DFT results

Calculations on the recoil ejection of RuCl from the surface of surface obtained by adding 5.3 Cl atoms per nm² to bare Ru(0001) (kick along the outward normal to the group fragment of 1 Ru and 1 Cl as a whole with ligands that it shared with its neighbours, which has 9 Ru-Ru and 2 Cl-Ru bonds to the surface and whose Ru lies 1.96 Å below the highest atom, 0.76 nm² cell at 0 K, one trajectory after a recoil of 9.321 eV) with r2SCAN molecular dynamics yield a force pulling the fragment of 1 Ru and 1 Cl back (at 153.76 fs) of 1.20 eV/Å, a force pulling the fragment of 1 Ru and 1 Cl back (at 198.42 fs) of 0.70 eV/Å and a force pulling the fragment of 1 Ru and 1 Cl back (at 256.47 fs) of 0.30 eV/Å.